Compound, System, Method, Remark, Segregation energy from a substitutional site in bulk IrAl (negative if bound) [eV]
Al-site Cu at the [1-10] symmetric tilt Σ3 (112) grain boundary in CsCl-type IrAl, "substitutional at the most open Al site, one solute per 0.88 nm²", r²SCAN, not checked against measurements, 0.44